Formula & Symmetry & Method & Reflectivity at 450 nm [%] & Reflectivity at 550 nm [%] & Reflectivity at 633 nm [%] & Reflectivity at 650 nm [%] \\
\hline
tetragonal MgNSnY$_2$ & #123 & DFT (r2SCAN) & 43 & 42 & 37 & 36 \\
orthorhombic C$_3$MoTi$_3$ & #63 & DFT (r2SCAN) & 46 & 48 & 50 & 50 \\
SrInSn2 & P4/mmm & DFT (r2SCAN) & 68 & 73 & 68 & 68 \\
monoclinic Nb$_8$Ta$_3$ & #12 & DFT (r2SCAN) & 53 & 49 & 51 & 53 \\
L21 AlCu$_2$Hf & - & DFT (r2SCAN) & 35 & 49 & 54 & 54 \\
orthorhombic CuRh$_2$W & #59 & DFT (r2SCAN) & 60 & 58 & 60 & 59 \\
tetragonal Ca$_4$GaP & #123 & DFT (r2SCAN) & 31 & 29 & 29 & 31 \\
tetragonal Fe$_2$IrV & #123 & DFT (r2SCAN) & 64 & 68 & 66 & 64 \\
tetragonal Bi$_2$LaRh & #129 & r2SCAN+rVV10 & 45 & 45 & 50 & 52 \\
tetragonal CoHf$_2$Ir & #123 & DFT (r2SCAN) & 42 & 45 & 45 & 47 \\
TaNbIr2 & P4/mmm & DFT (r2SCAN) & 60 & 54 & 47 & 46 \\
hexagonal Ir$_2$PtZn$_3$Zr$_3$ & #189 & DFT (r2SCAN) & 51 & 54 & 46 & 47 \\
La6P2TeSe3 & C2/m & r2SCAN+rVV10 & 25 & 16 & 8 & 8 \\
Y4FeGa12 & Im-3m & DFT (r2SCAN) & 64 & 62 & 62 & 62 \\
orthorhombic Ir$_5$TaZr$_6$ & #65 & DFT (r2SCAN) & 54 & 59 & 61 & 62 \\
Sr5LaSe6 & C2/m & r2SCAN+rVV10 & 16 & 12 & 10 & 9 \\
tetragonal AuTaZn$_2$ & #99 & DFT (r2SCAN) & 49 & 55 & 55 & 54 \\
tetragonal AlGa$_3$Y$_2$Zn$_4$ & #115 & DFT (r2SCAN) & 55 & 57 & 55 & 55 \\
Fe2NbIn & P4/mmm & DFT (r2SCAN) & 54 & 57 & 60 & 60 \\
orthorhombic Ga$_4$La$_3$Mg$_4$ & #71 & DFT (r2SCAN) & 65 & 61 & 59 & 59 \\
ScMg2Sn3 & Cmmm & DFT (r2SCAN) & 64 & 61 & 66 & 67 \\
rhombohedral Al$_3$HfNi$_4$ & #166 & DFT (r2SCAN) & 44 & 47 & 49 & 50 \\
Ag3Au2Zn3 & Pmmm & DFT (r2SCAN) & 76 & 72 & 80 & 83 \\
tetragonal AsAu$_3$Ca$_4$ & #139 & DFT (r2SCAN) & 57 & 62 & 60 & 59 \\